crystal & space group & case & functional & remark & electron affinity [eV] \\
\hline
YInSnBr$_6$ & P312 & (11-20) facet, 14.8 Å film & HSE & - & 2.9 \\
HfSn$_4$S$_9$Se & Cm & two-dimensional (2D) nanosheet, 2 layers & LDA & - & 5.8 \\
BaAuBiSe3 & P21/m & (010) surface, 4.2 Å film & WC & doubtful: the cells may differ in a second way, such as a distortion that only some of them made, so their differences needn't come from the stated change & 3.1 \\
SrH$_2$S$_2$ & P-3m1 & two-dimensional (2D) nanosheet, 4 layers & BEEF-vdW & - & 1.9 \\